According to r²SCAN+rVV10, polar orthorhombic (Pca21) HfO2 with Nd on 6.25% of the cation sites and compensating vacancies on 1.56% of the O sites ((111) film at 0% biaxial strain, one quasi-random Hf30Nd2O63 cell) has an effective coordination number of neodymium of 6.5, an average bond length of Nd of 2.344 Å, an effective coordination number of hafnium of 6.7, an average bond length of Hf of 2.130 Å, an effective coordination number of oxygen of 3.4 and an average bond length of O of 2.134 Å.
According to r²SCAN+rVV10, polar orthorhombic (Pca21) Hf0.5Zr0.5O2 with Nd on 12.5% of the cation sites and compensating vacancies on 3.12% of the O sites (unstressed, disorder represented by a single Hf14Zr14Nd4O62 quasirandom cell) has an effective coordination number of neodymium of 6.8, an average bond length of Nd of 2.366 Å, an effective coordination number of hafnium of 6.5, an average bond length of Hf of 2.124 Å, an effective coordination number of zirconium of 6.5 and an average bond length of Zr of 2.144 Å.
According to r²SCAN+rVV10, rutile-structured TiO2 with 2 neodymium substituted for titanium and 1 missing oxygen atom per 16 formula units (most stable configuration found, fully relaxed cell, P1 symmetry) (remark: not checked against measurements; the rutile cell is partly reconstructed; the rutile cell can't hold a distortion that may lower it) has a Nd effective coordination number of 6.3, a largest Nd displacement magnitude u_max from ideal positions of 0.47 Å and a largest O displacement magnitude u_max from ideal positions of 0.68 Å.
At the r²SCAN+rVV10 level, rutile-structured TiO2 with 2 neodymium substituted for titanium and 1 missing oxygen atom per 8 formula units (most stable configuration found, fully relaxed cell, P1 symmetry) (remark: not checked against measurements; the rutile cell is partly reconstructed) shows a Nd effective coordination number of 6, a largest Nd displacement magnitude u_max from ideal positions of 0.77 Å and a largest O displacement magnitude u_max from ideal positions of 0.75 Å.